DFT results

| formula | system | functional | remark | Ea from the adsorbed state [eV] | ΔE‡ measured from the infinitely separated reactants [eV] | activation energy of the reverse reaction starting from the adsorbed products [eV] |
|---|---|---|---|---|---|---|
| α-cristobalite SiO₂(101) with single silanols (one OH per surface Si) at 4.9 per nm² | reaction O-H* + Si(nPr)(OMe)3 → O-Si(nPr)(OMe)2* + MeOH (first ligand exchange), surface cell area 1.63 nm² | RPBE//r2SCAN+rVV10 | r2SCAN+rVV10 missed its lab check on barriers; a higher saddle may lie on the way | 1.85 | 1.77 | 1.84 |